DFT results

crystal, case, method, result
"first intermediate of Ge-O bond rupture in Ge(OGeH₃)₂(OH)-OGeH₃ (cluster representation of GeO₂) by H₂O₂ with an intact O-O bond, in water", "3 further explicit waters, etchant at 1 mol/L, associative path; at this point: adduct", B3LYP-D4/C-PCM, germanium–oxygen separation along the bond to the leaving group 1.866 Å
second transition state in the aqueous cleavage of the Ge-O bond of Ge(GeH3)(OH)2-OGeH3 (a cluster model of germanium's native oxide) by HF, "3 further explicit waters, etchant at 1 mol/L, associative path; at this point: 2 H transfers", B3LYP-D4/C-PCM, germanium–oxygen separation along the bond to the leaving group 1.818 Å; magnitude of the unstable-mode frequency 626 cm⁻¹
third intermediate in the aqueous cleavage of the Ge-O bond of Ge(OH)3-OSiH3 (a cluster model of SiGe's oxide) by water, "6 further explicit waters, in pure water, associative path; at this point: adduct", B3LYP-D4/C-PCM, germanium–oxygen separation along the bond to the leaving group 2.067 Å
intermediate on the aqueous pathway for Ge–O bond cleavage by HF plus H₃O⁺ in the GeH(SiH₃)₂–OH cluster representing SiGe, "3 further explicit waters, etchant at 1 mol/L, its parts already together, associative path; at this point: adduct", B3LYP-D4/C-PCM, germanium–oxygen separation along the bond to the leaving group 2.519 Å; germanium–fluorine distance in the new bond 1.902 Å; angle between the newly formed bond and the leaving-group bond 175 degrees
third intermediate in the aqueous cleavage of the Ge-O bond of Ge(OH)-OGeOH (a cluster model of GeO) by acid hydrolysis with H3O⁺, "3 further explicit waters, etchant at 1 mol/L, associative path; at this point: adduct", B3LYP-D4/C-PCM, germanium–oxygen separation along the bond to the leaving group 2.168 Å
the first transition state in the aqueous cleavage of the Ge-O bond of Ge(OH)3-OSiH3 (a cluster model of SiGe's oxide) by H3PO4, "1 further explicit water, etchant at 1 mol/L, associative path; at this point: Ge-O forms", B3LYP-D4/C-PCM, germanium–oxygen separation along the bond to the leaving group 1.784 Å; magnitude of the unstable-mode frequency 70 cm⁻¹; Ge···O distance for the bond being formed 2.519 Å; bond angle between the attacking and departing groups 177 degrees
the second transition state in the aqueous cleavage of the Ge-O bond of Ge(OH)3-OGe(OH)3 (a cluster model of GeO2) by oxalic acid, "3 further explicit waters, etchant at 1 mol/L, associative path; at this point: H transfer", B3LYP-D4/C-PCM, germanium–oxygen separation along the bond to the leaving group 1.783 Å; magnitude of the unstable-mode frequency 588 cm⁻¹
the intermediate in the aqueous cleavage of the Ge-O bond of GeH2(SiH3)-OH (a cluster model of SiGe) by F⁻, "3 further explicit waters, etchant at 1 mol/L, associative path; at this point: adduct", B3LYP-D4/C-PCM, germanium–oxygen separation along the bond to the leaving group 1.947 Å; germanium–fluorine distance in the new bond 2.206 Å; angle between the newly formed bond and the leaving-group bond 175 degrees
the transition state of the gas-phase ligand exchange Rh(C2H4)2(acac) + GeH4 → RhH(C2H4)2 + GeH3OC(CH3)(CHC(CH3)(O)), "singlet path, step 2 of 2; acac: acetylacetonate", ωB97X-D3(BJ), r_Ge–O (bond formed during the reaction) 1.94 Å; Ge-O MBO (bond formed on reaction) 0.54
intermediate in the aqueous cleavage of the Ge-O bond of Ge(GeH3)3-OGeH3 (a cluster model of germanium's native oxide) by HF, "3 further explicit waters, etchant at 1 mol/L, associative path; at this point: adduct", B3LYP-D4/C-PCM, germanium–oxygen separation along the bond to the leaving group 2.510 Å; germanium–fluorine distance in the new bond 1.928 Å; angle between the newly formed bond and the leaving-group bond 175 degrees
the sixth transition state in the aqueous cleavage of the Ge-O bond of GeF3-OSi(OH)3 (a cluster model of a silicate of Ge) by OH⁻, "3 further explicit waters, etchant at 1 mol/L, associative path; at this point: Ge-O breaks", B3LYP-D4/C-PCM, germanium–oxygen separation along the bond to the leaving group 2.788 Å; magnitude of the unstable-mode frequency 56 cm⁻¹
first transition state (TS1) along the pathway by which HCl breaks the Ge–O bond of GeH(SiH₃)₂-OH (a cluster representing SiGe) in water, "3 further explicit waters, etchant at 1 mol/L, its parts already together, associative path; at this point: Ge-Cl forms and 2 H transfers", B3LYP-D4/C-PCM, germanium–oxygen separation along the bond to the leaving group 1.906 Å; magnitude of the unstable-mode frequency 430 cm⁻¹; Ge···Cl distance for the bond being formed 3.021 Å; bond angle between the attacking and departing groups 171 degrees
"third transition structure in the aqueous H₂O₂ etching of the Ge-O bond of Ge(OGeH₃)(OH)₂-OGeH₃, a GeO₂ cluster model, with the O-O bond of H₂O₂ left whole", "3 further explicit waters, etchant at 1 mol/L, associative path; at this point: Ge-O breaks", B3LYP-D4/C-PCM, germanium–oxygen separation along the bond to the leaving group 2.549 Å; magnitude of the unstable-mode frequency 55 cm⁻¹